Calculated properties

At the DFT (r2SCAN) level, FeGa<sub>2</sub>Sn in P-42<sub>1</sub>m shows a density of 7.33 g/cc, a decomposition energy ΔE<sub>d</sub> (compound minus competing phases) of 114 meV atom⁻¹, a cohesive energy of the solid of 3.37 eV atom⁻¹ and a DOS(E<sub>F</sub>) of 0.25 per eV per atom. According to DFT (r2SCAN), Li<sub>2</sub>Mn<sub>2</sub>GaTe<sub>5</sub> in Cc has a density of 4.51 g/cc, a decomposition energy ΔE<sub>d</sub> (compound minus competing phases) of 73 meV atom⁻¹, a cohesive energy of the solid of 3.03 eV atom⁻¹ and a DOS(E<sub>F</sub>) of 0.35 per eV per atom. According to r2SCAN+rVV10, LaZnSiSb in Cmcm has a density of 6.44 g/cc, a decomposition energy ΔE<sub>d</sub> (compound minus competing phases) of 99 meV atom⁻¹, a cohesive energy of the solid of 4.06 eV atom⁻¹ and a DOS(E<sub>F</sub>) of 0.35 per eV per atom. At the DFT (r2SCAN) level, TaWC<sub>2</sub> in P6<sub>3</sub>/mmc shows a density of 15.11 g/cc, a decomposition energy ΔE<sub>d</sub> (compound minus competing phases) of 193 meV atom⁻¹, a cohesive energy of the solid of 8.03 eV atom⁻¹ and a DOS(E<sub>F</sub>) of 0.44 per eV per atom.